formula & symmetry & case & functional & remark & result \\
\hline
Nb₂SiC & P4/mmm, tetragonal & +1% biaxial strain in the (001) plane & GGA-PBEsol & - & near-Fermi-level density of states (DOS, window half-width ≈ 0.2 eV) 0.538 states/eV per atom; average vF 5.559 10⁵ m/s; energy relative to the unstrained structure 4.395 meV/atom; ⟨σ∥⟩ (tension positive) 4.975 GPa \\
hafnium mononitride & P6₃/mmc, hexagonal & - & DFT-LDA & - & near-Fermi-level density of states (DOS, window half-width ≈ 0.2 eV) 0.259 states/eV per atom \\
Ba2PbSnO6 & P4/mmm & - & GGA-PBE & - & near-Fermi-level density of states (DOS, window half-width ≈ 0.2 eV) 0.070 states/eV per atom; G_VRH 72.77 GPa; VRH Young's modulus 179.3 GPa \\
TiTaRuPt & Pmmm, orthorhombic & - & RPBE & - & near-Fermi-level density of states (DOS, window half-width ≈ 0.2 eV) 1.028 states/eV per atom; average vF 4.071 10⁵ m/s \\
K6CSe & P-6m2 & - & PBE+D3 & doubtful & near-Fermi-level density of states (DOS, window half-width ≈ 0.2 eV) 0.447 states/eV per atom \\
LaPb₃ & Pm-3m, cubic & - & GGA-PBE & doubtful: the k-mesh, or the interpolation on it, may be too coarse & near-Fermi-level density of states (DOS, window half-width ≈ 0.2 eV) 0.639 states/eV per atom; average vF 5.196 10⁵ m/s \\
ZrTiSi₂ & Pmmm, orthorhombic & at 9 GPa & GGA-PBE & - & near-Fermi-level density of states (DOS, window half-width ≈ 0.2 eV) 0.494 states/eV per atom; average vF 5.074 10⁵ m/s \\
VPF & Cmmm & on the lattice of NbPF & PW91 & - & near-Fermi-level density of states (DOS, window half-width ≈ 0.2 eV) 0.394 states/eV per atom; DOS spin polarization near EF 60.54 %; highest spin magnetic moment among all atomic sites 2.305 μ_B \\
PtNi₃GeSi₃ & Pm, monoclinic & +1% biaxial strain in the (001) plane & GGA-PBEsol & - & near-Fermi-level density of states (DOS, window half-width ≈ 0.2 eV) 0.275 states/eV per atom; energy relative to the unstrained structure 2.177 meV/atom; ⟨σ∥⟩ (tension positive) 2.594 GPa \\
HfWC₂ & R-3m, rhombohedral & +2.4% biaxial strain in the (11-20) plane, other dimensions held & r²SCAN & - & near-Fermi-level density of states (DOS, window half-width ≈ 0.2 eV) 0.274 states/eV per atom; average vF 6.138 10⁵ m/s; energy relative to the unstrained structure 29.36 meV/atom; ⟨σ∥⟩ (tension positive) 16.67 GPa \\
In₄PO₄I & C2/m, monoclinic & +1% uniaxial strain along [100] & GGA-PBEsol & - & near-Fermi-level density of states (DOS, window half-width ≈ 0.2 eV) 0.334 states/eV per atom; energy relative to the unstrained structure 0.360 meV/atom; σ_uniaxial (tensile > 0) 0.612 GPa \\
Ni₃Cu₃Sn₂ & R-3m, rhombohedral & - & AM05 & - & near-Fermi-level density of states (DOS, window half-width ≈ 0.2 eV) 0.430 states/eV per atom \\